Computed values

At the scalar-relativistic r²SCAN level, an isolated Fe⁰–Se⁰ atom pair (lowest electronic state found, spin-unrestricted) shows an expectation value of S² (0.6 Å apart) of 2.01, an expectation value of S² (0.7 Å apart) of 2.01, an expectation value of S² (0.8 Å apart) of 0.00, an expectation value of S² (0.9 Å apart) of 2.01, an expectation value of S² (1 Å apart) of 2.17 and an expectation value of S² (1.1 Å apart) of 2.01.